Simulation summary

Task: estimate the PBE0-D3(BJ)//ωB97X-D3(BJ) result for the gas-phase electron–TeO2 collision process yielding the TeO⁺ fragment ion, a neutral O atom and 2 free electrons (remark: not checked against measurements).
Answer: thermodynamic threshold energy at 0 K 12.95 eV

Q: What does RPBE give for the Σ9 (221)[1-10] symmetric tilt grain boundary in bcc Fe (remark: not checked against measurements)?
A: The work of separation of the interface is 3.12 J m⁻².

Task: estimate the r2SCAN meta-GGA result for an unsupported 1.09-nm-thick nanosheet with (110) faces, made of Ir [Fm-3m] (8 atomic layers, with 9.5 H atoms/nm² adsorbed in an ordered layer on the top face) (remark: this method missed its lab check on elements' work functions).
Answer: mean work function φ (upper and lower surfaces) 5.23 eV

Q: What does transition-state theory with Eckart tunneling on ωB97M-V//ωB97X-D3(BJ) give for the gas-phase reaction MoOF4 + Si(NH2)(OSiH3)3 → MoO(NH2)F3 + SiF(OSiH3)3 (second reactant: a molecular model of an amino group on oxide; surface modeled: silicon oxynitride) (remark: not checked against measurements; overstated, as the saddle lies below the reactants)?
A: The base-10 logarithm of the high-pressure-limit probability of reaction per collision at 100 °C is -6.1, the base-10 logarithm of the high-pressure-limit probability of reaction per collision at 200 °C is -6.5, the base-10 logarithm of the high-pressure-limit probability of reaction per collision at 300 °C is -6.7 and the base-10 logarithm of the high-pressure-limit probability of reaction per collision at 400 °C is -6.8.

Task: estimate the PBEsol ΔSCF on r2SCAN+rVV10 geometries result for a surface Zn atom (bonded to 3 O, and to C of the adsorbate; 1.7 Å below the adsorbate-free surface's top heavy atom) beside reacted AlMe3 (split into C2H6Al (on O and Zn) and CH3 (on In)) on clean amorphous InGaZnO4 surface (coverage 0.86 per nm²) (remark: its lab check passed, but had no case like this; one small patch, and a learned potential made the glass; other products may be lower).
Answer: Zn 2p3/2 CLS relative to the substrate component 0.82 eV

Task: estimate the transition-state theory on rev-vdW-DF2//r2SCAN+rVV10 (no better than guessing on published processes) result for the initial uptake of tetrakis(dimethylamido)hafnium after the inhibitor (dimethylamino)trimethylsilane (100 Pa; a full layer wherever it stays) on clean W(110) versus β-Si3N4(0001) with surface densities of 6.0 nm⁻² OH and 6.0 nm⁻² NH (precursor at 10 Pa) (remark: this method missed its lab check on sticking probabilities; first steps on ideal surfaces, not a film's selectivity; the slab has a lower form; this approach missed its lab check on selectivity; uptake on W(110) may be too high; uptake on hydroxylated Si3N4 is rough).
Answer: log10 of the uptake rate ratio, W(110) versus hydroxyl-terminated Si3N4, 150 °C 4.0, log10 of the uptake rate ratio, W(110) versus hydroxyl-terminated Si3N4, 250 °C 2.5 and log10 of the uptake rate ratio, W(110) versus hydroxyl-terminated Si3N4, 350 °C 1.4

Task: estimate the r2SCAN meta-GGA result for an O atom (bonded to 3 In and 1 Ga at 1.88 to 2.27 Å) in a-In–Ga–Zn–O with cation ratio In:Ga:Zn = 3:2:1 (defect-free, quenched sample 1) (remark: such values missed their lab check; a learned potential made the glass; the sign means little, as η is near 1).
Answer: ¹⁷O quadrupole coupling constant (C_Q) 1.78 MHz and EFG tensor asymmetry 0.97

Q: What does HISS + one-dimensional multiphonon theory with HSE06 coupling give for Cd replacing Si (Cd_Si) in β-Si3N4 (net spin 1 μB at charge -1 and 0 μB at charge -2) (remark: from an extrapolated curve; such values missed their lab check badly, and real capture can be far faster)?
A: The hole capture cross section by direct multiphonon emission at 300 K for the defect in charge state -2 is 1.2e-15 cm².

Q: What does ωB97M-V without VV10//ωB97X-D3(BJ) give for gaseous GeO(OH)2 (name: dihydroxooxogermanium) (remark: not checked against measurements)?
A: The isotropic static electronic polarizability is 5.98 Å³.

Q: What does rev-vdW-DF2 give for Al(CH3CH(CH2)CH3)(acac)* → Al(acac)* + CH3CH(CH2)CH3* on the Al/Co-terminated CoAl(110) surface (acac: acetylacetonate) (remark: this method puts whole depositions too far uphill; the program warned about an electronic state)?
A: The Δ_rE for separately adsorbed species is 0.23 eV.

Task: estimate the DFT (PBEsol) result for La-substituted GaN in the zinc blende structure, with a La cation site fraction of 8.33% (stress-free, one quasi-random Ga44La4N48 cell) (remark: not checked against measurements).
Answer: a-axis lattice parameter 4.581 Å

Q: What does ωB97M-V//ωB97X-D3(BJ) give for the gas-phase dissociation SiCpCl⁺ → SiCl + Cp⁺ (remark: not checked against measurements)?
A: The dissociation energy (T = 0 K) is 3.45 eV.

Q: What does HISS give for an O vacancy capturing one H in amorphous Ga-Zn-O (Ga:Zn = 1:5) (mean over sites) (remark: a learned potential made the glass; not checked against measurements; some of its traps are shallow in r2SCAN, and may ionise in a larger cell)?
A: The transition level ε(+/−) measured down from the CBM is -0.31 eV and the (+1/-1) charge transition level below the conduction band minimum, after any downhill hop in each charge state is -0.34 eV.

Q: What does HSE06-D3//r2SCAN+rVV10 give for Si2Cl6 adsorbed on clean Ge(100)-(2×2), primitive cell, buckled dimers (coverage 0.78 per nm², intact) (remark: the same calculation in r2SCAN+rVV10 missed its lab check; at best metastable, as a reacted form is lower in r2SCAN+rVV10)?
A: The electronic adsorption energy ΔE_ads, exothermic negative is -1.03 eV.

Q: What does HSE06 + Boltzmann transport with a constant mean free path give for LuOs2 [P63/mmc] (r2SCAN structure) (remark: the same calculation in r2SCAN missed its lab check; so anisotropic that a polycrystal's value can lie far from the mean)?
A: The apparent carrier conc. n_Hall at 295 K (from magnitude of avg. R_H) is 21.3 ×10²² cm⁻³ and the Hall mobility per nanometre of carrier mean free path (T = 295 K) is 0.258 cm2/V·s.

Q: What does DFT (PBEsol) give for interstitial As in MgO [Fm-3m] (in the lowest form on its migration path) (remark: not checked against measurements)?
A: The V_rel (q = +3, E_F = VBM) is 34.5 Å³ and the charge-state +3 relaxation volume, Fermi level pinned to the conduction band edge is 63.8 Å³.

Q: What does PBE0-D3(BJ) give for the gas-phase reaction TiI4 + H2S → TiI3(SH) + HI?
A: The transition-state imaginary wavenumber (magnitude) is 262 cm⁻¹, the internuclear distance of the partially broken S-H bond in the activated complex is 1.746 Å, the internuclear distance of the partially broken Ti-I bond in the activated complex is 3.271 Å, the internuclear distance of the partially formed I-H bond in the activated complex is 1.803 Å and the internuclear distance of the partially formed Ti-S bond in the activated complex is 2.404 Å.

Task: estimate the DFT-LDA result for a 3-layer stack of InSe in AbbA BaaB AbbA stacking (sites lettered from the bottom, anions in capitals) (remark: not checked against measurements).
Answer: interlayer distance between the facing atomic planes of layers 1 and 2 from the bottom 2.953 Å and interlayer distance between the facing atomic planes of layers 2 and 3 from the bottom 2.953 Å

Task: estimate the HSE06 hybrid DFT result for an interstitial W atom (W_i) in B-Ta2O5 [C2/c] (remark: a lower state may be missing; spin-orbit coupling matters here, and is left out; less sure for a partly filled d or f shell; an unsure finite-size correction; the host's gap is unsure; this method missed its lab check).
Answer: transition level ε(6+/5+) measured from the VBM 2.61 eV and transition level ε(6+/5+) measured down from the CBM 2.15 eV

Task: estimate the harmonic free energies on optB88-vdW//rev-vdW-DF2 result for atomic H adlayer on Cu(111) (0.9 nm² cell) (remark: rough, and ignores reactions).
Answer: equilibrium surface coverage at 200 °C under 10 Pa of H2 0.0 per nm², equilibrium surface coverage at 300 °C under 10 Pa of H2 0.0 per nm² and equilibrium surface coverage at 400 °C under 10 Pa of H2 0.0 per nm²

Task: estimate the HSE06 hybrid DFT result for Si on In's site in zinc-blende InP [F-43m].
Answer: nearest-neighbour distance d_NN of Si (neighbour: P), charge +1 2.32 Å and off-center distance of the Si dopant, charge state +1 0.01 Å

Task: estimate the DFT (PBEsol) result for diffusion of the Al self-interstitial along the (211) twin boundary in θ-CuAl2 (remark: not checked against measurements; the defect's lowest form includes an antisite, and might come apart; may depend on the cell's width).
Answer: E_m along [01-1] 1.14 eV, migration energy barrier for the in-plane direction perpendicular to [01-1] 1.14 eV, lowest-direction migration energy relative to bulk 0.26 eV and migration barrier in the easiest direction minus the bulk's, plus the segregation energy -0.44 eV

Task: estimate the r2SCAN+rVV10 result for one NH3 molecule in amorphous SiO2 of ordinary density, built by bond switching (at one cell's bottleneck, in a ring of 8 Si and 8 O atoms, centred 1.9 Å from the nearest atom of the undisturbed glass, closest contact N to Si 2.04 Å, at the transition state) (remark: the glass is a bond-switching model).
Answer: harmonic vibrational frequency of the guest's highest mode with the glass atoms frozen 3520 cm⁻¹, 2nd highest harmonic frequency of the guest (host atoms fixed) 3490 cm⁻¹, 3rd highest harmonic normal-mode frequency of the gas species with the glass network fixed 3400 cm⁻¹, 4th highest harmonic normal-mode frequency of the gas species with the glass network fixed 1640 cm⁻¹, 5th highest harmonic normal-mode frequency of the gas species with the glass network fixed 1630 cm⁻¹ and 6th highest harmonic normal-mode frequency of the gas species with the glass network fixed 1300 cm⁻¹

Q: What does HSE06 hybrid DFT give for near-interface V_O, SiO2 on Si-strained Si0.5Ge0.5(001) (2.7 Å into the amorphous SiO2 from interface 1, at a site bonded to 2 Si) (remark: one site in one model)?
A: The net spin moment of the cell at charge 0 is 0.00 μB and the minimum Si–Si distance across the vacancy (q = 0) is 2.41 Å.

Task: estimate the binary-encounter-Bethe (BEB) theory on Hartree-Fock orbitals with an ωB97M-V threshold result for gaseous PtMe3(OH) (name: hydroxotrimethylplatinum) (remark: not checked against measurements; Hartree-Fock's electronic state may differ from DFT's).
Answer: peak electron-impact TICS 16.4 Å² and electron impact energy at maximum σ_ion 80 eV

Q: What does r2SCAN+rVV10 give for a freestanding anatase (I41/amd) TiO2 (112) slab with 6 cation layers (with 3 H2O taken up on each face per 29 Å² cell) (remark: not checked against measurements; some molecules are loosely bound and turn easily; sensitive to the arrangement of H)?
A: The size of the vacuum-level shift from one face to the other is 0.01 eV and the ionisation potential shift relative to the clean slab (measured from the bulk valence band maximum, averaged over the two faces) is -1.10 eV.

Task: estimate the HSE06 hybrid DFT result for Ga atom occupying the N lattice site of a freestanding h-BN single layer (remark: depends on the cell's size; a lower bound, as the guest's own compounds aren't counted; not checked against measurements).
Answer: neutral defect formation energy under B-rich conditions, with μ_Ga referenced to solid Ga 6.09 eV and neutral defect formation energy under N-rich conditions, with μ_Ga referenced to solid Ga 8.76 eV

Q: What does r2SCAN-D4//ωB97X-D3(BJ) give for the gas-phase dissociative electron attachment e⁻ + WF6(SMe2) → WF5(SMe2)⁻ + F (remark: not checked against measurements)?
A: The thermodynamic threshold energy at 0 K is 2.65 eV.

Q: What does HSE06-D3//r2SCAN+rVV10 give for SiHMe(OEt)2 adsorbed on hydroxylated α-Al2O3(0001), with 15.3 bridging OH per nm² (coverage 0.73 per nm², intact) (remark: not checked against measurements)?
A: The electronic adsorption energy ΔE_ads, exothermic negative is -1.17 eV.

Q: What does PBE0-D3(BJ)//ωB97X-D3(BJ) give for the gas-phase dissociative electron attachment e⁻ + GeH2(NH2) → GeH(NH2)⁻ + H (remark: not checked against measurements)?
A: The thermodynamic threshold energy at 0 K is 1.50 eV.

Task: estimate the RPBE//rev-vdW-DF2 result for B–F bond scission of BF* to B* + F* over Mo(321) (remark: not checked against measurements).
Answer: Δ_rE for separately adsorbed species -0.44 eV

Task: estimate the ωB97M-V//r2SCAN+rVV10 result for the reaction CH3* + H* → CH4(g) (recombinative desorption) at two neighbouring atoms of a step's edge (Si-CH3 and Si-H) on stepped 4H-SiC(000-1) surface with bilayer steps, H-terminated except at the reaction site (2.62 nm² cell) (remark: r2SCAN+rVV10 missed its lab check on barriers; a spin crossing wasn't calculated; a state with two lone dangling bonds may have a lower, spin-polarized form; a structure isn't fully relaxed; its electronic state is in doubt).
Answer: reverse barrier from the adsorbed products 0.70 eV